DFT results

- alpha-quartz SiO₂, antimony-on-silicon substitution, charge +1: DFT-r2SCAN (remark: such values missed their lab check) initial-state chemical shift of the O 1s binding energy with respect to the defect-free host, averaged over 4 atoms located 1.9 Å from the center of the defect 2.21 eV, initial-state O 1s core-level shift ΔEB with respect to the perfect crystal for the atom at 3.4 Å from the defect centre 1.04 eV, initial-state O 1s core-level binding energy shift relative to the pristine crystal, averaged over 2 atoms at 3.5 Å from the defect center (lower value of 2 inequivalent site types at that distance) 0.85 eV, initial-state ΔEB(O 1s) w.r.t. perfect crystal (avg. of 3 atoms at r = 3.5 Å from defect center, higher-valued of 2 site types at this r) 1.00 eV, initial-state O 1s core-level shift ΔEB with respect to the perfect crystal for the atom at 4.0 Å from the defect centre 0.89 eV